formula; space group; case; experiment; method; remark; result
YInSe₂; R3m, #160; -; -; HSE06; -; calculated minimum direct band gap 2.337 eV
LaYCu₂S₄; P-3m1, #164; (11-20) plane strained biaxially by -0.75%; -; M11; -; calculated minimum direct band gap 8.300 eV
ordered Ge₀.₈₇₅Si₀.₁₂₅; Cm, #8; -; -; PBEsol; -; calculated minimum direct band gap 0.188 eV
PbSnSSe; R3m, #160; (0001) biaxial strain, ε∥ = +2.4%, ε⊥ = 0; -; HSE06; doubtful: the cells may differ in a second way, such as a distortion that only some of them made, so their differences needn't come from the stated change; calculated minimum direct band gap 0.656 eV
RbLiSnCl6; P312; +1.6% biaxial strain in the (0001) plane; -; DD-r2SCANH; -; calculated minimum direct band gap 6.758 eV
Sc2FeRuIn2; Amm2; +2.4% uniaxial strain along [100]; -; r2SCAN+rVV10; -; calculated minimum direct band gap 0.355 eV
ScAlN2; Pmmn; -1.5% uniaxial strain along [100]; -; HSE06; -; calculated minimum direct band gap 1.934 eV
Ga₂AlSb₃; I-4m2, #119; +1.2% uniaxial deformation along [100]; -; SCAN0; -; calculated minimum direct band gap 1.459 eV
LiHfPtGa; F-43m, #216; -; -; LDA; -; calculated minimum direct band gap 2.092 eV
wurtzite magnesium selenide; P6₃mc, #186; (10-10) plane strained biaxially by -1.5%; unstrained MgSe (zinc blende, F-43m): band gap 4.05 eV (300 K); PBEsol; -; calculated minimum direct band gap 2.505 eV
MgHg3Se2Te2; Cmm2; -; -; HSE06; -; "calculated minimum direct band gap 0.642 eV; harmonic average of the effective mass of holes over crystal directions 0.160 m_e"
ZnGa₂ZrN₄; I-4, #82; -; -; GW (G0W0@HSE06); -; calculated minimum direct band gap 4.332 eV
Sn2Se5; C2/m; -; -; r2SCAN; -; calculated minimum direct band gap 0.982 eV
BaAs₂B₂O₇; R32, #155; with the lattice vectors of BaSb₂B₂O₇; -; r2SCAN; doubtful; calculated minimum direct band gap 4.757 eV
Ba₄BiAsO₈; Cmmm, #65; -0.75% uniaxial deformation along [100]; -; HISS+SOC; -; "calculated minimum direct band gap 3.635 eV; strain energy 0.402 meV atom⁻¹; uniaxial stress (tension positive) -1.056 GPa"
Pb₄Se₂STe; Cm, #8; -1% uniaxial deformation along [001]; -; HSE06; -; calculated minimum direct band gap 0.918 eV